{"formula": "amorphous InGaZnO4 cooled from the melt at 270 K/ps", "case": "O atom (bonded to 1 In and 3 Zn; 3.06 Å from the defect) at interstitial H (charge -1; as a hydroxyl; nearest metals Zn at 2.1 Å, Ga at 2.3 Å, Ga at 2.5 Å, In at 2.9 Å and In at 3.2 Å)", "xc": "DFT-r2SCAN", "remark": "such values missed their lab check; a learned potential made the glass; metals trap two of the electrons, and in HSE06 such forms are almost never as stable as charge +1; includes a lasting rearrangement of the glass", "C_Q(¹⁷O) [MHz]": 2.14, "electric-field-gradient (EFG) asymmetry η": 0.48}